{"compound": "w-BN", "method": "WC", "hole eff. mass (directional harmonic avg.) [m0]": 0.707}
{"compound": "Li4SeS", "space_group": "R-3m", "system": "1 + 1 superlattice", "method": "r2SCAN meta-GGA", "hole eff. mass (directional harmonic avg.) [m0]": 0.678}
{"compound": "normal spinel MgAl2O4", "system": "ε_biax = -1.5% in the (001) plane", "method": "TPSS", "remark": "doubtful", "hole eff. mass (directional harmonic avg.) [m0]": 2.227}
{"compound": "Li2CN2", "space_group": "I4/mmm", "system": "uniaxial strain ε = +1% along [001]", "method": "DFT (PBEsol)", "hole eff. mass (directional harmonic avg.) [m0]": 1.109, "modulus of rigidity (Hill average) [GPa]": 16.76, "VRH-averaged elastic modulus E [GPa]": 45.32, "second-order elastic constant C11 [GPa]": 62.63, "second-order elastic constant C12 [GPa]": 31.02}